Computed values

A surface Al atom (bonded to 6 Al, and to F of the adsorbate; 0.3 Å above the adsorbate-free surface's top heavy atom; one of 2 alike) beside the adsorbed product of the step WF6 → WF5* + F* on bare Al(111) (coverage 0.91 per nm²) was studied in PBEsol ΔSCF on r2SCAN+rVV10 geometries (remark: its lab check passed, but had no case like this; the product may have lower forms), where its core-level Al 2p3/2 binding energy (from the Fermi level, calibrated to one measured line) equals 73.27 eV and its core-level Al 2p3/2 binding-energy shift (relative to the substrate's own line) equals 0.63 eV.
Within r2SCAN ΔSCF on r2SCAN+rVV10 geometries, a surface Al atom (bonded to 4 O, and to O of the adsorbate; 1.8 Å below the adsorbate-free surface's top heavy atom) beside intact adsorbed BuPO3H2 on amorphous Al2O3 with 7.2 OH per nm² (coverage 0.45 per nm²) (remark: its lab check passed, but had no case like this; one small patch, and a learned potential made the glass; the surface is metastable, as it has a lower form; its calibration, in a metal, may not carry over) is found to have a core-level Al 2p3/2 binding energy (from the vacuum level of the adsorbate-free surface, calibrated to one measured line) of 79.84 eV.